First-principles data

[PBEsol] molybdenum trioxide (MoO3) (P4/nmm, No. 129): formation energy per atom = -2.01 eV per atom; vs experiment: MoO3 (orthorhombic, Pnma): formation enthalpy = -745 kJ/mol (298 K)
[revPBE] zirconium silicate (ZrSiO4) (P2, No. 3) (remark: doubtful: it includes the strain energy of another functional's geometry): formation energy per atom = -2.81 eV per atom; vs experiment: ZrSiO4 (zircon, I41/amd): formation enthalpy = -2023.8 kJ/mol (298 K)
[rSCAN] fluorite-type cobalt disilicide (remark: doubtful: it includes the strain energy of another functional's geometry): formation energy per atom = -0.39 eV per atom; vs experiment: formation enthalpy = -102.9 kJ/mol
[PET-OMat-S (machine-learned potential)] Ga3AsP2 (Cc, No. 9): formation energy per atom = -0.39 eV per atom
[PBEsol] β-GaAlO3 (remark: doubtful: it includes the strain energy of another functional's geometry): formation energy per atom = -2.53 eV per atom
[PBEsol] RbNaTiO3 (C2/c): formation energy per atom = -2.52 eV per atom
[PET-OMat-S (machine-learned potential)] Co4Si3Ge (Im-3m, No. 229): formation energy per atom = -0.29 eV per atom
[PBEsol] 2H-SiC (P63mc): formation energy per atom = -0.27 eV per atom; vs experiment: SiC (β, F-43m): formation enthalpy = -0.3382 eV/atom (298.15 K)
[PBE] HfTi3O8 (I-42m, No. 121): formation energy per atom = -3.09 eV per atom
[vdW-DF-cx] MoReS4 (Cm, No. 8), sheet, thickness 1 layer (remark: doubtful: it includes the strain energy of another functional's geometry): formation energy per atom = -0.71 eV per atom
[PET-MAD-S 1.6 (machine-learned potential)] InGaSb2 (P3m1, No. 156): formation energy per atom = -0.20 eV per atom
[PET-MAD-S 1.6 (machine-learned potential)] wurtzite magnesium selenide: formation energy per atom = -1.48 eV per atom; vs experiment: MgSe (phase not stated): formation enthalpy = -272.9 kJ/mol
[MACE-MPA-0 (machine-learned potential)] ScAlN2 (C2/m, No. 12): formation energy per atom = -1.53 eV per atom
[MACE-MPA-0 (machine-learned potential)] HfSnS2Se2 (C2/m, No. 12) (remark: doubtful: it includes the strain energy of another functional's geometry): formation energy per atom = -0.84 eV per atom
[PBE+D3(BJ)] NbWO4 (Cm, No. 8): formation energy per atom = -2.09 eV per atom
[PBE] C14 TaCo2: formation energy per atom = -0.22 eV per atom
[PBE] YAl4N5 (Immm, No. 71) (remark: doubtful: it includes the strain energy of another functional's geometry): formation energy per atom = -1.08 eV per atom